r2SCAN+rVV10 predicts that a (010) slab of Ag2 Hg1 S3 Si1 Te1 [Cm, #8] has a surface energy of 0.5 J/m2. a photodiode's simulation (drift-diffusion, with HSE06's gap and AMSET on r2SCAN's bands) gives N1 O2 S1 Y3 [P63mc, #186] (wavelength: 266, thickness: 1000, diameter: 30, bias: 2, gap: HSE06, bands: semilocal) a photodetector bandwidth of 3.70 GHz, a QE at 266 nm of 100 %, an efficiency-bandwidth product of 3.70 GHz and a photodiode saturation current density of 752.8 A/cm². r2SCAN meta-GGA gives columbite-type CaNb2O6 a density of 4.72 g cm⁻³, a formation energy ΔEcp relative to the most competing phases of -34 meV/atom and a cohesive energy per atom of 6.68 eV/atom. In experiments on it, the density is 4.72 g/cm³. r2SCAN meta-GGA predicts that Al3 B4 Cr4 [Immm, #71] has a bulk elastic modulus of 202 GPa. r2SCAN meta-GGA gives Fe2 O3 Pr2 S2 [I4/mmm, #139] an average volume per atom of 16 A^3/atom. r2SCAN meta-GGA predicts that Al1 N5 Ti4 [I4/mmm, #139] has a total magnetic moment per atom of 0.0 Bohr magnetons per atom. HSE06 hybrid DFT predicts that Cs1 H3 Mn1 [P63/mmc, #194] has a calculated direct gap Eg^dir of 2.41 eV. r2SCAN meta-GGA predicts that Ba1 Ge1 N2 [Cmce, #64] has a density of 5.96 g cm⁻³, a formation energy ΔEcp relative to the most competing phases of -85 meV/atom and a cohesive energy per atom of 4.56 eV/atom. r2SCAN meta-GGA predicts that Mn1 Rh1 Ru1 V1 [F-43m, #216] has a largest site-resolved magnetic moment of 3.82 Bohr magnetons, a spontaneous magnetization of 1.05 T, a magnitude of the spin polarisation of the Fermi-level density of states of 2 % and a FM stabilisation energy against the most favourable competing order of 45 meV per magnetic atom. r2SCAN meta-GGA gives Be2 Mg1 N6 Ti4 [R3m, #160] a total magnetic moment per atom of 0.0 Bohr magnetons per atom. r2SCAN meta-GGA gives Al1 Ir1 Si6 [R-3m, #166] a formation enthalpy of -0.2 eV/atom. r2SCAN meta-GGA gives Al3 O6 Pt7 [P-3m1, #164] an average volume per atom of 12 A^3/atom. r2SCAN meta-GGA gives Au1 Zn2 [Pnma, #62] a density of 11.72 g cm⁻³, a formation energy ΔEcp relative to the most competing phases of -2 meV/atom, a cohesive energy per atom of 2.32 eV/atom and a density of states at the Fermi level of 0.25 per eV per atom. r2SCAN with the coupling to phonons gives Al6 Sc1 Y1 [P4/mmm, #123] a r2SCAN Sommerfeld coefficient of 6.78 mJ/(mol K²). HSE06 hybrid DFT gives Be1 Ga2 Ge1 N4 [I-4, #82] a calculated direct gap Eg^dir of 3.91 eV. HSE06 hybrid DFT predicts that MgHgTe2 [R3m] has a calculated direct gap Eg^dir of 1.03 eV.